Simulation summary

We ran r2SCAN+rVV10 on a-(ZrO$_2$)$_{0.813}$(Al$_2$O$_3$)$_{0.099}$(SiO$_2$)$_{0.088}$ (remark: a learned potential made the glass) and found that its density is 4.911 g/cm³, its Young's modulus is 141.240 GPa, its mean coordination of the cations is 5.966, its mean bond length is 2.065 Å and its formation energy is -3.524 eV/atom.
We ran r2SCAN+rVV10 on a-(La$_2$O$_3$)$_{0.59}$(Nb$_2$O$_5$)$_{0.41}$ (remark: a learned potential made the glass; this method failed its lab check; its conductivities tend to be low) and found that its Allen-Feldman thermal conductivity (600 K) is 0.792 W/(m K).
We ran r2SCAN with HSE06's shift on a-Zr$_{0.73}$Hf$_{0.27}$O$_{1.31}$N$_{0.46}$ (remark: a learned potential made the glass) and found that its calculated Tauc gap is 3.485 eV and its refractive index at 633 nm is 2.374.
We ran r2SCAN+rVV10 on a-(SiO$_2$)$_{0.765}$(Al$_2$O$_3$)$_{0.235}$ (remark: a learned potential made the glass) and found that its harmonic heat capacity (100 K) is 0.264 J/(g K), its harmonic heat capacity (150 K) is 0.421 J/(g K), its harmonic heat capacity (200 K) is 0.554 J/(g K), its harmonic heat capacity (250 K) is 0.664 J/(g K), its harmonic heat capacity (300 K) is 0.756 J/(g K) and its harmonic heat capacity (400 K) is 0.894 J/(g K).